r2SCAN with spin–orbit coupling gives RuTiV2 (F-43m, No. 216) a spin magnetisation of 0.34 T.
r2SCAN meta-GGA gives Pd5TlSb (P4/mmm) a plasma frequency of 3.15 eV, a rms Fermi velocity of 6.26 ×10⁵ m/s, a resistivity times mean free path of 33.8 ×10⁻¹⁶ Ω m², a lowest plasma frequency of 3.01 eV, a highest plasma frequency of 3.39 eV and a resistivity times mean free path along best axis of 28.0 ×10⁻¹⁶ Ω m².